Task: estimate the r²SCAN result for TiRhAs (titanium rhodium arsenide) (F-43m, no. 216).
Answer: strongest Raman line 254 cm-1, strongest Raman line percent of area 96, strongest Raman line efficiency 7500 ×10⁻⁹ per cm per sr, total Raman efficiency 7900 ×10⁻⁹ per cm per sr and mean electronic permittivity 16.96

Q: What does r²SCAN give for AlB2-type titanium diboride?
A: The strongest Raman line is 890 cm-1.

Task: estimate the r²SCAN+rVV10 and r²SCAN result for BaCaMgAsP (Cmc21).
Answer: strongest Raman line 308 cm-1, strongest Raman line percent of area 17, strongest Raman line efficiency 550 ×10⁻⁹ per cm per sr, total Raman efficiency 3200 ×10⁻⁹ per cm per sr and mean electronic permittivity 7.78

Task: estimate the r²SCAN result for Ag5PS4Cl2 (Amm2, no. 38).
Answer: strongest Raman line 393 cm-1, strongest Raman line percent of area 38, strongest Raman line efficiency 1700 ×10⁻⁹ per cm per sr, total Raman efficiency 4600 ×10⁻⁹ per cm per sr and mean electronic permittivity 5.70